r²SCAN with half a core hole predicts that an O atom (neighbours Ga at 1.80 Å (which has 4 O), Zn at 1.92 Å (4 O), Zn at 1.98 Å (5 O)) in amorphous InGaZnO4 (defect-free, quenched sample 8, 1 eV broadening, energy scale calibrated to ZnO's measured peak) (remark: such values missed their lab check; a learned potential made the glass) has an O K-edge absorption threshold (taken at a cross-section of 0.25 Mb) of 531.97 eV, an O K-edge absorption centroid position in the 528–548 eV window of 539.27 eV, an O K-edge XANES peak energy (peak 1 of 2) of 536.1 eV and an E_peak (O K-edge XAS, 2nd of 2 peaks) of 541.8 eV.